* SrPtRuO6 in P312: r2SCAN interband part of Im ε(ω) at a photon energy of 3 eV 2.4, interband part of Im ε(ω) at a photon energy of 5 eV 4.3
* rhombohedral Ba2PdPt3 in R-3m, #166: r2SCAN interband part of Im ε(ω) at a photon energy of 3 eV 9.5, interband part of Im ε(ω) at a photon energy of 5 eV 7.8
* YScPd2 in P4/mmm: r2SCAN interband part of Im ε(ω) at a photon energy of 0.5 eV 16, interband part of Im ε(ω) at a photon energy of 0.75 eV 6.0, interband part of Im ε(ω) at a photon energy of 1 eV 8.8, interband part of Im ε(ω) at a photon energy of 1.25 eV 14, interband part of Im ε(ω) at a photon energy of 1.5 eV 13, interband part of Im ε(ω) at a photon energy of 2 eV 6.6
* cubic MnIrZnGa in F-43m, #216: r2SCAN interband part of Im ε(ω) at a photon energy of 0.5 eV 26, interband part of Im ε(ω) at a photon energy of 0.75 eV 19, interband part of Im ε(ω) at a photon energy of 1 eV 14, interband part of Im ε(ω) at a photon energy of 1.25 eV 12, interband part of Im ε(ω) at a photon energy of 1.5 eV 12, interband part of Im ε(ω) at a photon energy of 2 eV 12
* monoclinic Ag5PTe6 in C2/m, #12: r2SCAN+rVV10 interband part of Im ε(ω) at a photon energy of 3 eV 11, interband part of Im ε(ω) at a photon energy of 5 eV 6.0
* tetragonal YScCu2As4 in P4mm, #99: r2SCAN interband part of Im ε(ω) at a photon energy of 0.5 eV 31, interband part of Im ε(ω) at a photon energy of 0.75 eV 23, interband part of Im ε(ω) at a photon energy of 1 eV 15, interband part of Im ε(ω) at a photon energy of 1.25 eV 14, interband part of Im ε(ω) at a photon energy of 1.5 eV 17, interband part of Im ε(ω) at a photon energy of 2 eV 14
* MgRhIn2 in Cmcm: r2SCAN interband part of Im ε(ω) at a photon energy of 3 eV 17, interband part of Im ε(ω) at a photon energy of 5 eV 6.5
* monoclinic Ag2ScSn3Se6 in C2/m, #12: r2SCAN interband part of Im ε(ω) at a photon energy of 0.5 eV 22, interband part of Im ε(ω) at a photon energy of 0.75 eV 7.4, interband part of Im ε(ω) at a photon energy of 1 eV 3.7, interband part of Im ε(ω) at a photon energy of 1.25 eV 2.7, interband part of Im ε(ω) at a photon energy of 1.5 eV 4.0, interband part of Im ε(ω) at a photon energy of 2 eV 10
* orthorhombic Ag7SeS2F2 in Imm2, #44: r2SCAN interband part of Im ε(ω) at a photon energy of 0.5 eV 13, interband part of Im ε(ω) at a photon energy of 0.75 eV 8.5, interband part of Im ε(ω) at a photon energy of 1 eV 3.6, interband part of Im ε(ω) at a photon energy of 1.25 eV 1.8, interband part of Im ε(ω) at a photon energy of 1.5 eV 2.1, interband part of Im ε(ω) at a photon energy of 2 eV 2.1
* hexagonal ordered Ba0.5Ca0.5Ag2 in P6/mmm, #191: r2SCAN interband part of Im ε(ω) at a photon energy of 3 eV 5.3, interband part of Im ε(ω) at a photon energy of 5 eV 3.8
* orthorhombic VB3 in Amm2, #38: r2SCAN interband part of Im ε(ω) at a photon energy of 0.5 eV 67, interband part of Im ε(ω) at a photon energy of 0.75 eV 53, interband part of Im ε(ω) at a photon energy of 1 eV 45, interband part of Im ε(ω) at a photon energy of 1.25 eV 43, interband part of Im ε(ω) at a photon energy of 1.5 eV 29, interband part of Im ε(ω) at a photon energy of 2 eV 18
* hexagonal Ti2Cr3Si in P6_3/mmc, #194: r2SCAN interband part of Im ε(ω) at a photon energy of 3 eV 21, interband part of Im ε(ω) at a photon energy of 5 eV 9.2
* tetragonal Nb2MnRu in P4/mmm, #123: r2SCAN interband part of Im ε(ω) at a photon energy of 0.5 eV 78, interband part of Im ε(ω) at a photon energy of 0.75 eV 61, interband part of Im ε(ω) at a photon energy of 1 eV 31, interband part of Im ε(ω) at a photon energy of 1.25 eV 25, interband part of Im ε(ω) at a photon energy of 1.5 eV 26, interband part of Im ε(ω) at a photon energy of 2 eV 32
* tetragonal Ba3Au2In in P4/mmm, #123: r2SCAN interband part of Im ε(ω) at a photon energy of 0.5 eV 64, interband part of Im ε(ω) at a photon energy of 0.75 eV 38, interband part of Im ε(ω) at a photon energy of 1 eV 21, interband part of Im ε(ω) at a photon energy of 1.25 eV 16, interband part of Im ε(ω) at a photon energy of 1.5 eV 13, interband part of Im ε(ω) at a photon energy of 2 eV 8.3
* LaMg2Al in F-43m: r2SCAN interband part of Im ε(ω) at a photon energy of 3 eV 12, interband part of Im ε(ω) at a photon energy of 5 eV 6.9
* antiperovskite Yb3PbO: r2SCAN interband part of Im ε(ω) at a photon energy of 0.5 eV 22, interband part of Im ε(ω) at a photon energy of 0.75 eV 17, interband part of Im ε(ω) at a photon energy of 1 eV 16, interband part of Im ε(ω) at a photon energy of 1.25 eV 17, interband part of Im ε(ω) at a photon energy of 1.5 eV 18, interband part of Im ε(ω) at a photon energy of 2 eV 12